First-principles data

Task: estimate the r2SCAN result for tetragonal CuInTe2(101) (space group #122).
Answer: γ_surf 0.40 J/m²

Q: What does r2SCAN give for tetragonal MnFe3Al4(211) (space group #139)?
A: The γ_surf is 1.95 J/m².

Q: What does r2SCAN give for the (1-10) surface of BiPd2O4 (space group P-1)?
A: The γ_surf is 0.85 J/m².

Q: What does r2SCAN give for monoclinic La4CoSn(110) (space group #12)?
A: The γ_surf is 0.64 J/m².